Calculated properties

r2SCAN+rVV10 predicts that a free-standing (001) film of 6 cation layers cut from antipolar orthorhombic (Pbca) Hf0.5Zr0.5O2 (indexed on a 10.0 × 5.2 × 5.1 Å cell, Hf and Zr in alternate planes, with 2 × (O replaced by 2 F) on each face per 53 Å² cell) (remark: not checked against measurements) has a bond length averaged over surface fluorine atoms attached to 1 cation of 1.92 Å, a mean QTAIM charge of surface fluorine bonded to 1 cation of -0.70 e, a mean cation–F bond length for 2-coordinate F at the surface of 2.15 Å, an average Bader charge of 2-fold coordinated surface F of -0.75 e, a mean cation–O bond length for 2-coordinate O at the surface of 1.98 Å and an average Bader charge of 2-fold coordinated surface O of -1.26 e.

r2SCAN+rVV10 predicts that a free-standing (111) film of 5 cation layers cut from rhombohedral (R3) HfO2 (indexed on a 5.1 × 5.1 × 5.1 Å cell, with 2 × (O replaced by 2 F) on each face per 44 Å² cell, faces named by its polarization as cut) (remark: not checked against measurements; the film left that phase as it relaxed, and what it became depends on the search) has a mean bond length of F bound to 1 cation (at the polarization's negative face) of 1.89 Å, a mean Bader charge of F bound to 1 cation (at the polarization's negative face) of -0.67 e, an average bond length of 2-fold coordinated F at the negative polar surface of 2.13 Å, a mean net atomic charge from Bader analysis for fluorine bonded to 2 cations on the face at the negative end of the polarisation of -0.75 e, an average bond length of 3-fold coordinated O at the negative polar surface of 2.09 Å and a mean net atomic charge from Bader analysis for oxygen bonded to 3 cations on the face at the negative end of the polarisation of -1.30 e.